First-principles data

As measured, Ga0.6Al0.4Sb (alloy, F-43m) has a band gap of 1.16 eV (300 K, cast ingot, p-type 8.6e17 to 2.8e18 cm-3, optical). GW (G₀W₀@r²SCAN) gives ordered Ga₀.₆Al₀.₄Sb in Imm2, no. 44 a calculated minimum vertical band gap of 1.474 eV.